Computed values

Formula; Symmetry; Case; Theory; Remark; Result; experiment
Hf2VCN2; Immm, orthorhombic; -; DFT (PBE); doubtful; "lattice constant a 3.192 Å; lattice constant b 4.390 Å; lattice constant c 9.498 Å; density 11.18 g/cm³; mean distance to the nearest neighbour 2.195 Å; shortest distance from N to its first shell of neighbours 2.195 Å"; -
BaMnSb2; I4/mmm; +2% biaxial strain in the (001) plane; DFT (PBEsol); -; "lattice constant a 4.466 Å; lattice constant c 23.54 Å; density 6.167 g/cm³; mean distance to the nearest neighbour 3.021 Å; shortest distance from Mn to its first shell of neighbours 2.697 Å; longest distance from Mn to its first shell of neighbours 2.697 Å"; unstrained BaMnSb2 (D023, I4/mmm): a = 4.53, c = 24.34 Å